DFT results

[r2SCAN+rVV10] pristine TiN(100), reaction [C6H6N]* + Mo(CO)6 → [C6H6N]Mo(CO)5* + CO at a full inhibitor layer of aniline (bound by aniline → C6H6N* + ½ H2; 4.5 per nm²), less one molecule per cell,, surface cell area 1.78 nm² (remark: not checked against measurements): transition-state energy (relative to the separated reactants) = 0.80 eV, reaction energy (from the separated reactants to the adsorbed products) = 0.38 eV, reaction energy (from the separated reactants to the separated products) = 0.50 eV
[r2SCAN+rVV10] clean (110) facet of W, reaction Hf(NEtMe)4 → C12H31HfN4* + H* (by C-H scission; Hf(NEtMe)4 = tetrakis(ethylmethylamido)hafnium) at a full inhibitor layer of butanethiol (bound by BuSH → C4H9S* + ½ H2; 6.1 per nm²), surface cell area 1.48 nm² (remark: not checked against measurements; from a constrained structure, not a true saddle): transition-state energy (relative to the separated reactants) = 5.64 eV, activation barrier (from the adsorbed state) = 6.23 eV, shift of the transition-state energy by the inhibitor (inhibited less uninhibited surface, each at its best site) = 9.05 eV
[RPBE//r2SCAN+rVV10] clean (0001) facet of Ru, reaction MoOCl4 → MoCl4* + O*, surface cell area 1.01 nm² (remark: r2SCAN+rVV10 missed its lab check on barriers; a higher saddle may lie on the way; a lower path may exist): transition-state energy (relative to the separated reactants) = -1.73 eV, largest barrier from a minimum on the path itself = 0.16 eV
[rev-vdW-DF2//r2SCAN+rVV10] bare Cu(111), reaction Ru(tmm)(CO)3 → Ru(tmm)(CO)2* + CO* (Ru(tmm)(CO)3 = tricarbonyl(trimethylenemethane)ruthenium) at a full inhibitor layer of butyltrihydroxysilane (bound by Si(nBu)(OH)3 → SiC4H11O3* + ½ H2; 5.4 per nm²), less one molecule per cell,, 1.48 nm² cell (remark: not checked against measurements; a lower path may exist; a surface atom is drawn up, over an unknown barrier; from a constrained structure, not a true saddle; the inhibitors move aside, over an unknown barrier; the reference layer relaxed to a lower form): transition-state energy (relative to the separated reactants) = 3.93 eV, activation barrier (from the adsorbed state) = 4.26 eV, shift of the transition-state energy by the inhibitor (inhibited less uninhibited surface, each at its best site) = 3.98 eV